DFT results

HSE gives a pair made of a Si-on-C antisite defect and a Ti-for-Si substitution (SiC–TiSi) in 4H-CSi (4H polytype, charge +1, spin 1/2, on the quasi-cubic site of C and the quasi-cubic site of Si, about C3v symmetry, nucleus: C with 4 Si at 1.97 to 2.00 Å and 1 Ti at 2.16 Å, 4.66 Å from the atom with the most spin) a ¹³C hyperfine tensor eigenvalue with the smallest absolute value of -0.25 MHz, an A(¹³C) principal value (second largest in magnitude) of -0.25 MHz, an A(¹³C) principal value (largest in magnitude) of 9.03 MHz and a core polarisation term of the ¹³C isotropic HFCC of -2.38 MHz.

HSE predicts that a Mg-vacancy complex (MgC–VC) in cubic C (space group No. 227) (charge +1, spin 3/2, about C2h symmetry, nucleus: C with 4 C at 1.53 to 1.56 Å, 4.46 Å from the atom with the most spin, mean of 4 alike) (remark: a state with opposed spins is lower; the ground state is unsure) has a ¹³C hyperfine tensor eigenvalue with the smallest absolute value of 4.23 MHz, an A(¹³C) principal value (second largest in magnitude) of 4.31 MHz, an A(¹³C) principal value (largest in magnitude) of 6.63 MHz and a core polarisation term of the ¹³C isotropic HFCC of -0.70 MHz.